Computed values

Q: What does r²SCAN give for the (11-20) face of Nb-Au-Ag compound NbAu2Ag (R3m) (thickness t = 8.7 Å)?
A: The surface energy γ is 1.34 J/m².

Q: What does r²SCAN give for Y2RhSi2 (C2/m)?
A: The N(E) within ~0.4 eV of EF is 0.587 states/eV per atom.